r²SCAN gives Ga2Cu2Se3S [C2] a net spin moment of 0.00 μB/atom. r²SCAN+U predicts that Ni2LiO4 [Imma] has a density ρ of 4.84 g/cm³ and an energy relative to competing phases of -8 meV per atom.